Compound & Symmetry & System & Method & Remark & Result \\
\hline
Al12CoNi2 & C2/m & - & DFT-PBEsol & - & density of states within about 0.4 eV of the Fermi level 0.380 states/eV per atom \\
In$_2$Ga$_2$BAs$_5$(1 0 0) slab & I$\bar{4}$m2 & thickness t = 5.9 Å & DFT-r2SCAN & - & computed band gap 0.00 eV \\
ScVO$_4$ & C2/c & ruthenium on the vanadium site (Ru$_{\mathrm{V}}$), substitution level 1/4 & vdW-DF & doubtful: it includes the strain energy of another functional's geometry & substitution energy 6.45 eV \\
Mg$_2$IrAl$_3$ & P6$_3$/mmc & neutral antisite aluminum on the magnesium sublattice (Al$_{\mathrm{Mg}}$), supercell size: 36 atoms & DFT-r2SCAN & - & mean outward shift of the defect site's first shell of neighbours -0.028 Å; largest shift of a host atom 0.125 Å \\
MgCuInTe$_3$(0 1 0) slab & Cm & thickness t = 6.6 Å & HSE03 & - & ionization potential 5.36 eV \\
Ta$_3$RhCo$_8$ & P2/m & scandium on the tantalum site (Sc$_{\mathrm{Ta}}$) (next to 12 Co), substitution level 1/6 & DFT-r2SCAN & doubtful: the average over energy may be far from the value at the Fermi level itself, and can even change the other way & density of states within about 0.4 eV of the Fermi level 0.901 states/eV per atom \\
SrAgBiSe$_3$(0 1 0) slab & P2$_1$/m & thickness t = 10.4 Å & DFT-r2SCAN & - & electron affinity 3.88 eV \\
LaNbSi3 & P63/mmc & Sr substituting for La, 1 in 6 & DFT-r2SCAN & - & substitution energy 1.22 eV \\
CaAg$_2$Zn$_2$ & I4/mmm & indium on the silver site (In$_{\mathrm{Ag}}$), substitution level 1/10 & DFT-HSE06 & - & density of states within about 0.4 eV of the Fermi level 0.370 states/eV per atom \\
InGaTe$_3$(0 1 0) slab & Cc & thickness t = 19.2 Å & r2SCAN+SOC & - & computed smallest direct gap 1.158 eV \\
ZrPd$_4$Al$_3$(10$\bar{1}$0) slab & R$\bar{3}$m & thickness t = 3.8 Å & DFT-HSE06 & - & computed band gap 0.00 eV \\
B2 ScZn(1 1 0) slab & Pm$\bar{3}$m & thickness t = 7.0 Å & r2SCAN+D3(BJ)-ATM & - & computed band gap 0.00 eV \\
Hf3V2Se10 & P-1 & S substituting for Se (site 4 of 5), 1 in 20 & rVV10 & - & lattice constant a 3.672 Å; lattice constant b 8.791 Å; lattice constant c 11.47 Å; mean distance from the doped site to its 3 nearest neighbours 2.508 Å; change in volume per atom -0.349 % \\
Mg$_5$VO$_6$(0 1 0) slab & C2/m & thickness t = 13.4 Å & MACE-MPA-0 (machine-learned potential) & - & surface energy 1.47 J/m² \\
ZnCdMnNbO$_6$ & P1 & - & MACE-MPA-0 (machine-learned potential) & - & transverse speed of sound in a polycrystal 3.075 km/s; elastic Debye temperature 448.2 K \\
Ta$_3$Nb$_3$AsP$_5$ & Cm & neutral phosphorus vacancy (V$_{\mathrm{P}}$) (next to 2 Nb and 4 Ta), supercell size: 36 atoms & DFT-r2SCAN & - & computed gap between filled and empty levels 0.000 eV \\
Ni$_2$CuAgIn$_2$ & Amm2 & - & SG4 & - & density of states within about 0.4 eV of the Fermi level 0.448 states/eV per atom \\
CaP$_3$ & - & (110) slab, slab thickness of about 11 Å & DFT-PBEsol & - & density of states within about 0.2 eV of the Fermi level 0.408 states/eV per atom \\
Y$_2$Ni$_6$B & - & (111) slab, thickness ≈ 9 Å, indices referred to the ordered cell & DFT (LDA) & - & computed band gap 0.00 eV \\
AlB2-type ScB$_2$ & - & ruthenium on the scandium site (Ru$_{\mathrm{Sc}}$), substitution level 1/8 & DFT-PBEsol & - & substitution energy 1.03 eV \\
TbCuSb2 & P4/nmm & (100) surface, 8.6 Å film & DFT-PBEsol & - & density of states within about 0.2 eV of the Fermi level 2.095 states/eV per atom; spin polarisation near the Fermi level -76.80 %; largest spin moment on one atom 5.824 μB \\
Ca$_3$Pd$_2$(1 0 0) slab & P4/mbm & thickness t = 15.4 Å & DFT-HSE06 & - & work function 2.99 eV \\
hexagonal perovskite barium nickelate & - & point defect Be_{O}, sublattice concentration 1/18 & DD-r2SCANH & doubtful & computed widest gap near the Fermi level 0.947 eV \\
Hf$_2$ZrNi$_4$Si$_4$ & C2/m & neutral hafnium vacancy (V$_{\mathrm{Hf}}$), 33-atom supercell, referenced to the pure elements & r2SCAN+rVV10 & doubtful: it includes the strain energy of another functional's geometry & formation energy 4.41 eV \\